At the r2SCAN level, LaPdPO (P4/nmm) shows a mean Bader charge (La) of 2.02 e, a mean Bader charge (Pd) of -0.18 e, a mean Bader charge (P) of -0.48 e and a mean Bader charge (O) of -1.35 e.
At the r2SCAN level, CaFe$_{5}$As$_{3}$ (P2$_{1}$/m) shows a mean Bader charge (Ca) of 1.35 e, a mean Bader charge (Fe) of 0.40 e and a mean Bader charge (As) of -1.12 e.
According to r2SCAN, LiNiZnGa (F-43m) has a mean Bader charge (Li) of 0.84 e, a mean Bader charge (Ni) of -0.63 e, a mean Bader charge (Zn) of -0.04 e and a mean Bader charge (Ga) of -0.16 e.
According to r2SCAN, YCoNiB$_{2}$ (I-4m2) has a mean Bader charge (Y) of 1.77 e, a mean Bader charge (Co) of -0.17 e, a mean Bader charge (Ni) of -0.23 e and a mean Bader charge (B) of -0.69 e.
At the r2SCAN+rVV10 level, Tl$_{2}$CaMgCl$_{6}$ (C2/m) shows a mean Bader charge (Tl) of 0.78 e, a mean Bader charge (Ca) of 1.59 e, a mean Bader charge (Mg) of 1.75 e and a mean Bader charge (Cl) of -0.82 e.
According to r2SCAN+rVV10, C$_{24}$H$_{30}$Cl$_{2}$N$_{2}$O$_{6}$ (P-1) has a mean Bader charge (C) of 0.27 e, a mean Bader charge (H) of 0.14 e, a mean Bader charge (O) of -1.25 e, a mean Bader charge (N) of -1.32 e and a mean Bader charge (Cl) of -0.25 e.
According to r2SCAN, NiCuZn (C2/c) has a mean Bader charge (Ni) of -0.19 e, a mean Bader charge (Cu) of -0.05 e and a mean Bader charge (Zn) of 0.24 e.
According to r2SCAN+rVV10, Ba$_{2}$HfS$_{4}$ (P2$_{1}$/m) has a mean Bader charge (Ba) of 1.51 e, a mean Bader charge (Hf) of 2.04 e and a mean Bader charge (S) of -1.27 e.